Simulation summary

We ran r2SCAN+rVV10 on Ag$_6$Br$_{12}$Re (R-3) and found that its Re-projected spin moment magnitude from a calculation with spin-orbit coupling is 1.50 μ_B and its total spin moment (SOC included) is 1.03 μB per formula unit. We ran r2SCAN+rVV10 on KAg2Zn2Cl7 (R32) and found that its conduction-band effective mass is 0.49 m_e. When Ba2Pd6SiSb (R-3m) is calculated with r2SCAN, the real part of the dielectric constant at a wavelength of 633 nm is 4.1 and the Im(ε) at 633 nm is 14. We ran r2SCAN on GaMgNd (P-62m) and found that its average Nd Bader charge is 1.26 e, its average Mg Bader charge is 1.31 e and its average Ga Bader charge is -2.57 e. We ran r2SCAN on BaMn2Sn2 (I4/mmm) and found that its shear modulus is 30.6 GPa, its Young's modulus E is 75.9 GPa, its negative ratio of transverse to axial strain is 0.24, its volumetric mass density is 6.05 g/cc, its bulk modulus −V(∂P/∂V) is 48.7 GPa and its universal anisotropic index is 0.17. We ran r2SCAN on InZn$_2$ (Fd-3m) and found that its occupation n_3d per Zn atom is 10, its mean energy of the filled zinc 3d states measured from the Fermi level is -7.98 eV, its occupation n_5s per In atom is 1.5, its mean energy of the filled indium 5s states measured from the Fermi level is -5.06 eV, its occupation n_5p per In atom is 2.6 and its mean energy of the filled indium 5p states measured from the Fermi level is -4.09 eV. When IrSr$_3$Zn (Pmmn) is calculated with r2SCAN, the mean Bader atomic volume of strontium is 24.4 Å3, the mean Bader atomic volume of iridium is 44.7 Å3 and the mean Bader atomic volume of zinc is 41.8 Å3. When Mo$_2$Nb$_3$W$_2$ (P-1) is calculated with r2SCAN, the atomic volume is 17 A^3/atom. When FeO$_6$SrTe (C2) is calculated with r2SCAN+U, the bulk modulus B$_0$ is 99 GPa. We ran r2SCAN+rVV10 on Ge(SO4)2·2H2O (P21/c) and found that its average Ge Bader charge is 2.67 e, its average H Bader charge is 0.68 e, its average S Bader charge is 4.08 e and its average O Bader charge is -1.36 e. When Bi$_2$O$_6$S (C2/c) is calculated with r2SCAN, the m$_h$ at 2° to [001] is 1.3 m_e, the hole eff. mass (b direction) is 1.6 m_e and the hole effective mass at 2° from the normal to the bc plane is 3.9 m_e. We ran r2SCAN on Au$_6$Pd$_5$Rh (Immm) and found that its electronic density of states at the Fermi level N(E$_F$) is 0.73 per eV per atom.